Calculations on an In atom (neighbours O at 2.07, 2.08, 2.19, 2.20 and 2.24 Å; nearest metal Ga at 3.28 Å; 2.59 Å from the defect) at an O vacancy (charge +2; the missing O was bonded to 2 In and 1 Ga; nearest metals Ga at 1.8 Å, In at 2.5 Å, In at 2.6 Å, In at 2.9 Å and In at 3.4 Å) in amorphous indium gallium oxide with an atomic In:Ga ratio of 2:1 with HSE06 on r²SCAN geometries (remark: such values missed their lab check, which had only other elements; a learned potential made the glass; includes a lasting rearrangement of the glass) yield a ¹¹⁵In NQCC (C_Q) of 225 MHz and a η (EFG) of 0.81.
Calculations on an In atom (bonded to 5 O; 2.91 Å from the defect) at interstitial H (charge -1; as a hydroxyl; nearest metals In at 2.6 Å, In at 2.7 Å, In at 2.8 Å, In at 2.9 Å and In at 2.9 Å) in amorphous In2O3 with LAK on r²SCAN geometries (remark: such values missed their lab check, which had only other elements; a learned potential made the glass; it may ionize in a larger cell; metals trap two of the electrons, and in HSE06 such forms are almost never as stable as charge +1; includes a lasting rearrangement of the glass) yield a ¹¹⁵In NQCC (C_Q) of 157 MHz.
Calculations on an In atom (bonded to 5 O; 3.92 Å from the defect) at an O vacancy holding one H (charge -1; as H on metal; the missing O was bonded to 1 In, 1 Ga and 1 Zn; nearest metals In at 2.0 Å, Zn at 2.0 Å, Ga at 2.0 Å, Ga at 3.0 Å and Zn at 3.7 Å) in low-density non-crystalline InGaZnO4 (mass density 4.75 g/cm³) with r2SCAN (remark: such values missed their lab check, which had only other elements; a learned potential made the glass; it may ionize in a larger cell; metals trap two of the electrons, and in HSE06 such forms are almost never as stable as charge +1) yield a ¹¹⁵In NQCC (C_Q) of 307 MHz and a η (EFG) of 0.18.
With HSE06 on r²SCAN geometries, we obtain for an In atom (bonded to 5 O at 2.07 to 2.20 Å) in amorphous phase of In-Ga-Zn-O with 2:1:2 cation stoichiometry (no defects, quench #4) (remark: such values missed their lab check, which had only other elements; a learned potential made the glass) a ¹¹⁵In NQCC (C_Q) of -148 MHz.
Calculations on an In atom (with a share of the trapped electrons; neighbours O at 2.03, 2.04, 2.21 and 2.26 Å; nearest metal Zn at 3.10 Å; 2.18 Å from the defect) at an O vacancy (charge 0; the missing O was bonded to 4 In; nearest metals In at 1.5 Å, In at 2.1 Å, In at 2.2 Å, In at 2.6 Å and Zn at 3.7 Å) in amorphous phase of In-Ga-Zn-O with 5:1:6 cation stoichiometry with r2SCAN (remark: such values missed their lab check, which had only other elements; a learned potential made the glass; the sign means little, as η is near 1) yield a ¹¹⁵In NQCC (C_Q) of -317 MHz and a η (EFG) of 0.99.
Calculations on an In atom (bonded to 6 O; 3.67 Å from the defect) at an O vacancy (charge +2; the missing O was bonded to 2 In and 1 Ga; nearest metals In at 2.4 Å, In at 2.5 Å, Ga at 3.0 Å, In at 3.2 Å and Ga at 3.4 Å) in amorphous indium gallium oxide with an atomic In:Ga ratio of 3:1 with r2SCAN (remark: such values missed their lab check, which had only other elements; a learned potential made the glass; the sign means little, as η is near 1) yield a ¹¹⁵In NQCC (C_Q) of -209 MHz and a η (EFG) of 0.93.
Calculations on an In atom (bonded to 5 O; 3.45 Å from the defect) at an O vacancy holding two H (charge 0; as two H on metals; the missing O was bonded to 3 In; nearest metals In at 1.7 Å, In at 2.3 Å, In at 2.3 Å, In at 3.1 Å and In at 3.6 Å) in amorphous phase of In-Ga-Zn-O with 10:1:1 cation stoichiometry with HSE06 on r²SCAN geometries (remark: such values missed their lab check, which had only other elements; a learned potential made the glass) yield a ¹¹⁵In NQCC (C_Q) of -268 MHz.
With LAK on r²SCAN geometries, we obtain for an In atom (with a share of the trapped electrons; neighbours O at 2.08, 2.14, 2.17 and 2.50 Å; nearest metal Ga at 2.55 Å; 2.19 Å from the defect) at an O vacancy (charge 0; the missing O was bonded to 1 In and 2 Ga; nearest metals Ga at 1.6 Å, In at 2.2 Å, Ga at 3.1 Å, Ga at 3.7 Å and In at 3.8 Å) in amorphous indium gallium oxide with an atomic In:Ga ratio of 1:1 (remark: such values missed their lab check, which had only other elements; a learned potential made the glass) a ¹¹⁵In NQCC (C_Q) of -350 MHz and a η (EFG) of 0.12.
Calculations on an In atom (bonded to 6 O at 2.08 to 2.24 Å) in amorphous phase of In-Ga-Zn-O with 2:1:1 cation stoichiometry (no defects, quench #1) with r²SCAN with semicore states (remark: such values missed their lab check, which had only other elements; a learned potential made the glass) yield a ¹¹⁵In NQCC (C_Q) of 220 MHz.
With r²SCAN with semicore states, we obtain for an In atom (bonded to 5 O at 2.00 to 2.42 Å) in amorphous In-Zn oxide (In:Zn = 1:1) (defect-free, quenched sample 3) (remark: such values missed their lab check, which had only other elements; a learned potential made the glass) a ¹¹⁵In NQCC (C_Q) of -315 MHz.
Calculations on an In atom (with a share of the trapped electrons; neighbours O at 2.15, 2.17, 2.24, 2.24 and 2.62 Å; nearest metal In at 2.76 Å; 2.96 Å from the defect) at interstitial H (charge -1; as a hydroxyl; nearest metals In at 2.5 Å, In at 2.6 Å, In at 2.6 Å, In at 2.7 Å and In at 3.0 Å) in amorphous In-Zn oxide (In:Zn = 5:1) with HSE06 on r²SCAN geometries (remark: such values missed their lab check, which had only other elements; a learned potential made the glass; it may ionize in a larger cell; metals trap two of the electrons, and in HSE06 such forms are almost never as stable as charge +1; includes a lasting rearrangement of the glass) yield a ¹¹⁵In NQCC (C_Q) of 292 MHz and a η (EFG) of 0.51.
With r²SCAN with semicore states, we obtain for an In atom (bonded to 5 O at 2.10 to 2.25 Å) in amorphous phase of In-Ga-Zn-O with 1:1:2 cation stoichiometry (no defects, quench #1) (remark: such values missed their lab check, which had only other elements; a learned potential made the glass; the sign means little, as η is near 1) a ¹¹⁵In NQCC (C_Q) of 235 MHz.